{"formula": "Lu3In3SnTe7", "sg": "No. 146", "xc": "r2SCAN", "electronic permittivity": 13.63}
{"formula": "AcGaO3", "sg": "No. 167", "xc": "r2SCAN", "electronic permittivity": 4.49, "lowest optical vibration at Γ [cm⁻¹]": 29, "highest vibration at Γ, with the longitudinal shift [cm⁻¹]": 719, "mean frequency of the polar vibrations [cm⁻¹]": 168}
{"formula": "NaGeTaO5", "sg": "No. 15", "xc": "r2SCAN", "electronic permittivity": 3.71}
{"formula": "Mg3H4F2", "sg": "No. 12", "xc": "HSE06", "electronic permittivity": 2.16, "lowest optical vibration at Γ [cm⁻¹]": 65, "highest vibration at Γ, with the longitudinal shift [cm⁻¹]": 1252}